Simulation summary

r²SCAN+rVV10 predicts that LuHf3N5 (Cm) has a volume of 13.3 Å^3/atom. r2SCAN gives tetragonal B2CSe (I-42d, tetragonal) a volume of 9.8 Å^3/atom.